Li2LuCu2Te4 [R-3m] by r²SCAN+D4, with independent particles -> extinction coefficient κ of the film at a wavelength of 248 nm 1.96, real part of the film's complex refractive index at 248 nm 2.99
Re3Ru2OsB9 [P63mc] by r²SCAN, with independent particles -> extinction coefficient κ of the film at a wavelength of 248 nm 2.39, real part of the film's complex refractive index at 248 nm 2.97